Compound, Symmetry, System, Theory, Remark, Result
orthorhombic Sn5Ge9, Imm2, "Sn-site Al (Al_Sn) (site 3 of 5), sublattice concentration 1/10", r2SCAN, -, density of states N(E) averaged over approximately E_F ± 0.4 eV 0.142 states/eV per atom
monoclinic MnPtS4, P2/m, -, LDA (VWN)+U, -, magnetization M 0.5 Bohr magnetons per atom
tetragonal CdZn2Se3, I-4m2, "neutral Zn self-interstitial (Zn_i), 30-atom cell, μ_i = μ_i(pure element)", PBEsol, -, E_f 2.2 eV
trigonal BaIrPtO6(11-20), P312, slab thickness = 10.6 Å, HSE06, -, γ_surf 1.0 J m-2
Mg2C3, C2/m, "(100) surface, 18.6 Å film", PBEsol, -, γ_surf 1.8 J m-2
cubic Sr2OsH6(110), Fm-3m, slab thickness = 5.3 Å, PBEsol, -, γ_surf 0.7 J m-2
trigonal PtPdTe3Se, P3m1, "2D form, 3 monolayers", r2SCAN, -, density of states N(E) averaged over approximately E_F ± 0.2 eV 0.429 states/eV per atom
orthorhombic Bi2S2Se, Immm, -, HISS+SOC, -, calculated energy gap 0.5 eV
monoclinic Sn2Ge2Si3, Cm, -, HSE06, "doubtful: the run may have ended in a false, metastable or unconverged electronic or spin state", calculated occupied-unoccupied gap 0.131 eV
MgCd4S3Te2, I-4m2, "(100) surface, 6.5 Å film", AM05, -, valence band maximum below the vacuum level 5.2 eV
HfZrSbAs, P-3m1, "neutral Sb interstitial, 32-atom cell", r2SCAN, -, maximum host-atom displacement Δr_max 3.202 Å
hexagonal TiCrAs, P-62m, "As-site Al (Al_As) (next to 6 Cr and 3 Ti), sublattice concentration 1/9", PBEsol, -, density of states N(E) averaged over approximately E_F ± 0.4 eV 0.847 states/eV per atom; spin polarization ratio near the Fermi energy -9.20 %; largest single-site spin moment (m_max) 0.246 μ_B